DFT results

| Crystal | System | Method | Kinetic energy of the AlO along the normal (at 7.67 fs) [eV] | Kinetic energy of the AlO along the normal (at 15.41 fs) [eV] | Kinetic energy of the AlO along the normal (at 23.23 fs) [eV] | Kinetic energy of the AlO along the normal (at 32.59 fs) [eV] | Kinetic energy of the AlO along the normal (at 42.27 fs) [eV] | Kinetic energy of the AlO along the normal (at 53.71 fs) [eV] |
|---|---|---|---|---|---|---|---|---|
| initially bare Al(111), then modified (added O: 1.2 per nm²) | recoil ejection of AlO from the surface, kick along the outward normal to the group AlO as a whole with ligands that it shared with its neighbours, which has 9 Al-Al and 2 O-Al bonds to the surface and whose Al lies 0.76 Å below the highest atom, 0.83 nm² cell at 0 K, one trajectory after a recoil of 11.1 eV | r2SCAN molecular dynamics | 10.21 | 8.68 | 7.34 | 6.16 | 5.20 | 4.17 |